Simulation summary

Within DFT-PBE, a neutral Ta monovacancy (V_Ta) (3-fold site) in Ta2Nb2C3 in R3m, no. 160 (28-atom simulation cell) is found to have an electronic DOS in a window of about ±0.4 eV centered on the Fermi energy of 0.469 states/eV per atom.
Within PBE+D3(BJ), NbSnS3Se in P3m1, no. 156 is found to have an electronic DOS in a window of about ±0.4 eV centered on the Fermi energy of 0.379 states/eV per atom, a polycrystalline shear modulus in the Voigt-Reuss-Hill approximation of 27.03 GPa, a Hill-averaged Young's modulus of 66.72 GPa, a C11 of 135.9 GPa, a C12 of 32.87 GPa and a C13 of 13.28 GPa.
AuInSb in Amm2, no. 38 was studied in optB88-vdW, where its electronic DOS in a window of about ±0.4 eV centered on the Fermi energy equals 0.388 states/eV per atom.
Br substituting for S (site 3 of 3) in V2S3Se in P3m1 (1 in 12) was studied in PBE+D3(BJ), where its electronic DOS in a window of about ±0.4 eV centered on the Fermi energy equals 0.534 states/eV per atom, its spin polarisation near the Fermi level equals -10.79 %, its total spin magnetic moment of the cell equals 4.195 μ_B and its largest local magnetic moment (spin contribution) equals 0.764 μ_B.